Calculated properties

amorphous InGaZnO4 with 6.9 OH per nm², reaction Mo(CO)6 → Mo(CO)5* + CO, 1.16 nm² cell, gas at 10 Pa
functional: transition-state theory on optB88-vdW//r2SCAN+rVV10
remark: r2SCAN+rVV10 missed its lab check on sticking probabilities; one patch of a glass that a learned potential made; the slab has a lower form
base-10 logarithm of the per-site net rate in s⁻¹ at 150 °C, assuming no competing reactions: -3.7
base-10 logarithm of the per-site net rate in s⁻¹ at 250 °C, assuming no competing reactions: -3.1
base-10 logarithm of the per-site net rate in s⁻¹ at 350 °C, assuming no competing reactions: -2.6
base-10 logarithm of the per-site net rate in s⁻¹ at 450 °C, assuming no competing reactions: -2.2

bare Ru(0001) surface, (cyclopentadienyl)tris(dimethylamido)hafnium adsorbed on a full inhibitor layer of CF3COOH (bound by CF3COOH → C2O2F3* + ½ H2; 6.3 per nm²), 1.57 nm² supercell, gas pressure 10 Pa
functional: transition-state theory on r2SCAN+rVV10
remark: not checked against measurements; the adsorbed precursor is ionized, so this holds only at about one per cell; with estimated vibrations
log10 of the equilibrium fractional coverage by the intact molecule at 250 °C, ignoring reactions: -7.4

amorphous 2:3:1 indium-gallium-zinc oxide, O atom (bonded to 3 In and 1 Ga; 3.17 Å from the defect) at interstitial H (charge +1; as a hydroxyl; nearest metals Ga at 2.4 Å, Zn at 2.8 Å, In at 2.8 Å, In at 3.4 Å and In at 3.5 Å)
functional: DFT (r2SCAN)
remark: not checked against measurements; a learned potential made the glass; without the cell's charged background, about 0.2 eV higher per unit of positive charge; with the core hole its sign may differ
O 1s binding energy shift in the initial-state approximation, relative to the O mean in the pristine film: 0.67 eV
defect-induced initial-state shift in the O 1s binding energy of the same atom: 0.18 eV

TaCp(CO)4 adsorbed on Si-terminated TaSi2(10-12)
functional: r2SCAN+rVV10//rev-vdW-DF2
remark: the same calculation in rev-vdW-DF2 missed its lab check on binding energies; the surface itself rearranges
G_ads (harmonic), 10 Pa, 200 °C: 0.16 eV
G_ads (harmonic), 10 Pa, 300 °C: 0.49 eV
G_ads (harmonic), 10 Pa, 400 °C: 0.81 eV

a free-standing (100) film of 6 cation layers cut from monoclinic (P21/c) HfO2, with 1 × (3 O replaced by 2 N) on each face per 27 Å² cell
functional: r2SCAN+rVV10
remark: not checked against measurements
σ_surf along the 5.18 Å cell vector (tension-positive convention): -3.90 N/m
in-plane surface stress normal to the 5.18 Å lattice vector (positive = tensile): -2.46 N/m
surface shear stress magnitude along the 5.18 Å cell vector: 0.24 N/m

silicon (Si), substitutional B atom complexed with O at an interstitial site (B_Si–O_i), charge -1, C1 but nearly Cs symmetry, local vibrational mode: the highest of 5, an asymmetric Si-O-Si stretch
functional: HSE06 at r2SCAN's lattice
harmonic vibrational frequency (64-site supercell, single k-point): 1166 cm-1

YHg3 in P63/mmc, relaxed using the r2SCAN functional
functional: r2SCAN + Boltzmann transport with a constant mean free path
remark: this method missed its lab check; the mean Hall coefficient's sign depends on the scattering that is assumed; the bands' parts of the mean Hall coefficient nearly cancel, so unequal scattering could change even its sign
ordinary Hall coefficient for B ∥ a and ω_cτ ≪ 1 at 295 K (R_H < 0 for electrons): -1.31 ×10⁻¹⁰ m³/C
normal Hall coefficient at 295 K in a weak magnetic field parallel to c (negative for n-type conduction): 3.33 ×10⁻¹⁰ m³/C
orientation-averaged normal Hall coefficient at 295 K (low field, negative for n-type conduction): 0.237 ×10⁻¹⁰ m³/C

acetylacetone (enol) adsorbed on bare α-quartz SiO2(0001), closed by siloxane bridges, associative (non-dissociative) adsorption at 0.70 nm⁻²
functional: CCSD(T)-corrected RPA+rSE//r2SCAN+rVV10
remark: not checked against measurements
adsorption energy (negative if bound): -0.44 eV

pristine Mo(110), Zr atom (bonded to 4 N) of intact adsorbed Zr(NMe2)4, adsorbed at a surface density of 0.89 × 10¹⁴ per cm²
functional: RPBE ΔSCF on r2SCAN+rVV10 geometries
remark: not checked against measurements; less sure for a transition metal in a compound
core-level Zr 3d5/2 binding-energy shift (relative to Zr bonded to 4 N in gaseous Zr(NMe2)4, after adding the adsorbate-free surface's work function): -0.86 eV

amorphous Al2O3 with 7.2×10¹⁴ OH/cm², reaction MoF6 → MoF5* + F* at a full inhibitor layer of ethanol (bound by EtOH + OH* → C2H5O* + H2O; 5.4 per nm²), less one molecule per cell,, 1.11 nm² supercell
functional: optB88-vdW//r2SCAN+rVV10
remark: not checked against measurements; one patch of a glass that a learned potential made; the slab has a lower form
transition-state energy relative to the separated reactants: 0.48 eV
surface reaction barrier starting from the adsorbed state: 1.45 eV
shift of the transition-state energy by the inhibitor, inhibited less uninhibited surface, each at its best site: 2.11 eV

interstitial O in amorphous In-Ga-Zn oxide (In:Ga:Zn = 1:2:1), at a site where it rests at charge 0 as a peroxide ion, with O bonded to Ga at 1.91 Å, Zn at 1.94 Å, and O bonded to Ga at 1.87 Å
functional: hybrid DFT (HSE06)
remark: a learned potential made the glass; not checked against measurements, and a related check on crystals missed; a single hole may be bound too weakly; one site in one model
U_eff: -0.45 eV

Ba-alloyed SrTiO3 perovskite with 3 Ba on the Sr sublattice per 4 formula units, lowest arrangement found, (111) film at +2% biaxial strain, space group Pm, pseudocubic axes a ≤ b ≤ c
functional: DFT-PBEsol
remark: not checked against measurements; for one orientation of the dopants; omits the quantum motion that keeps real SrTiO3 non-polar; includes local shifts around the defects
average polar displacement of Ti along a: 0.123 angstrom
mean Ti polar displacement along the b axis: 0.123 angstrom
c component of the average Ti polar displacement: 0.123 angstrom

free pair of neutral strontium and rhenium atoms, zero of energy at infinitely separated atoms, lowest electronic state obtained
functional: scalar-relativistic LDA
remark: not checked against measurements; lacks spin-orbit coupling, which matters here
interaction energy at a separation of 1.1 Å: 139.6 eV
interaction energy at a separation of 1.2 Å: 87.97 eV
interaction energy at a separation of 1.3 Å: 55.61 eV
interaction energy at a separation of 1.4 Å: 34.64 eV
interaction energy at a separation of 1.5 Å: 21.02 eV
interaction energy at a separation of 1.6 Å: 12.38 eV

SiHCl2(ads) on Si-terminated t-MoSi2(112) (Mo precoverage = 19.4 nm⁻²), surface cell area 1.24 nm²
functional: RPBE//rev-vdW-DF2
remark: the same calculation in rev-vdW-DF2 missed its lab check on clean surfaces; a pose with a barely broken bond is lower; an adsorbed state may be short-lived
formation energy referenced to gas-phase HCl, SiH4 and H2: -3.17 eV

hydroxylated monoclinic ZrO2(-111), with 4.5 bridging OH per nm², Zr atom (in C9H24N3Zr; bonded to 3 N, and to 2 O of the surface) of the adsorbed product of the step O-H* + Zr(NEtMe)4 → O-Zr(NEtMe)3* + HNEtMe, coverage 0.75 per nm²
functional: r2SCAN on r2SCAN+rVV10 geometries
remark: the product may have lower forms
Bader atomic charge q(Zr) in the electronic ground state: 2.43 e
Bader charge on Zr in the core-hole state, including the charge of the hole: 2.38 e
increase in the adsorbate's Bader electron population with the core hole (an overestimate of the charge transfer): 0.40

the gas-phase reaction Pd(guan)2 → Pd(guan) + guan, guan: N,N'-diisopropyl-2-dimethylamidoguanidinato
functional: ωB97M(2)//PBE0-D3(BJ)
remark: not checked against measurements
bond dissociation enthalpy at 298 K: 362.8 kJ mol⁻¹